Task: estimate the r²SCAN result for K2TaNbO6 (Cm).
Answer: density ρ 5.79 g/cm^3, formation energy with respect to competing phases 1 meV atom⁻¹ and atomisation energy per atom 6.16 eV/atom

Q: What does r²SCAN give for Mg4Al6O13 (I-43m)?
A: The shear modulus is 50 GPa and the Young's modulus is 132 GPa.

Q: What does DD-RSH-CAM with spin-orbit coupling give for Y3BiO6 (P-1)?
A: The computed energy by which the lowest direct gap exceeds the band gap with the DD-RSH-CAM functional is 0.00 eV.

Q: What does r²SCAN give for CaGaAlSiN4 (P3_1)?
A: The density ρ is 4.03 g/cm^3, the formation energy with respect to competing phases is 70 meV atom⁻¹ and the atomisation energy per atom is 5.28 eV/atom.

Task: estimate the r2SCAN+U result for Y6CoV5O24 (F222) (remark: the magnetic order is undecided).
Answer: magnetic energy difference ΔE = E_other − EFM (lowest-energy other order) 0.0 meV per magnetic atom

Q: What does r²SCAN give for the (102) AgCuAl2Se4 surface (I-42m)?
A: The surface energy γ is 0.4 J/m^2.

Task: estimate the r²SCAN result for Dy3(SeO3)4F (P6_3mc).
Answer: shear modulus 34 GPa and Young's modulus 85 GPa

Q: What does RPBE give for the (10-11) Ba2Cu3Ag14 surface (R-3m) (remark: on (10−11), C next to Cu, O to Ag and Ba)?
A: The RPBE energy barrier for dissociative chemisorption of CO2(g) is 0.85 eV, the activation barrier Ea for CO2(ads) dissociation calculated with the RPBE functional is 1.07 eV, the CO2 dissociation TS energy (RPBE) is 0.85 eV and the RPBE energy of CO2 fragments coadsorbed on neighboring sites is 0.77 eV.

Q: What does GGA-PBEsol give for the (0001) surface of Hf5Ge3B (P63/mcm)?
A: The surface energy γ is 2.2 J/m^2.

Q: What does r2SCAN+U give for Cu3Mg16O19 (R-3)?
A: The density ρ is 4.14 g/cm^3 and the formation energy with respect to competing phases is 24 meV atom⁻¹.

Task: estimate the r²SCAN result for Ti3Cd2B4 (P-3m1).
Answer: mean atomic volume 12 Å3/atom

When YAl2 (Fd-3m) is measured, the density is 3.933 g/cm³ (X-ray density).
Task: estimate the GGA-PBEsol result for cubic Laves phase YAl2.
Answer: density ρ 3.99 g/cm^3, formation energy with respect to competing phases -82 meV atom⁻¹ and density of states at the Fermi level 0.70 per eV per atom

Task: estimate the the study of adsorption in the RPA (on RPBE's orbitals and structures) result for the (001) Li2Pd2Be surface (I4/mmm) (sites: 2).
Answer: RPA energy of CO bound to a single surface atom minus that at its lowest-energy other site 0.00 eV

Task: estimate the r²SCAN result for Y2Bi12SnRuO24 (R-3).
Answer: mean atomic volume 17 Å3/atom

Q: What does r2SCAN+rVV10 give for the (121) K4Ba8SbAs3O4 surface (Pm)?
A: The semilocal IP is 1.90 eV and the semilocal EA is 1.01 eV.

Task: estimate the r2SCAN+rVV10 result for the (210) Mg4Se3S surface (P-43m).
Answer: surface energy γ 1.0 J/m^2

Q: What does r²SCAN give for Al5GeSe4 (P-3m1)?
A: The shear modulus is 13 GPa and the Young's modulus is 32 GPa.

Task: estimate the r²SCAN result for Ca9CdO10 (C2/m).
Answer: computed E_gap 4.2 eV

Task: estimate the HSE result for Li4MgZn2S5 (P-4m2).
Answer: computed Eg^dir 3.79 eV

Task: estimate the r²SCAN result for AlTa2O6 (P42/mnm).
Answer: bulk modulus B0 258 GPa

Q: What does r2SCAN+rVV10 give for the (110) ReTe3 surface (Im-3)?
A: The surface energy γ is 0.5 J/m^2.

Task: estimate the rev-vdW-DF2 result for K2La2Se3 (R-3m).
Answer: density ρ 3.97 g/cm^3, formation energy with respect to competing phases 31 meV atom⁻¹ and density of states at the Fermi level 0.41 per eV per atom

In experiments on Rh (ccp, Fm-3m), the density is 12.41 g/cm³ (293 K).
Task: estimate the GGA-PBEsol result for Rh (Cm).
Answer: density ρ 12.38 g/cm^3, formation energy with respect to competing phases 98 meV atom⁻¹ and density of states at the Fermi level 1.31 per eV per atom

Q: What does r²SCAN give for the (10-10) KTa6Se8 surface (P-3) (slab: large)?
A: The r²SCAN adsorption energy of H is -1.27 eV.